Calculated properties

1. KNbO3 (space group P4mm): GGA-PBEsol lowest optical phonon at the zone centre (negative if imaginary) -115.6 cm⁻¹, mean electronic relative permittivity 5.749, long-wavelength refractive index (mean over directions) 2.398, birefringence (extraordinary less ordinary index) -0.226 [observed: KNbO3 (Amm2): electronic permittivity = 4.69, refractive index = 2.33 (at 633 nm); KNbO3 (orthorhombic, Amm2): size of the birefringence = 0.1789 (single crystal, at 532 nm)]